## PH₂F₃ [No. 1], element: P
r2SCAN results
average screening-induced shift of the phosphorus 2p3/2 level: 3.39 eV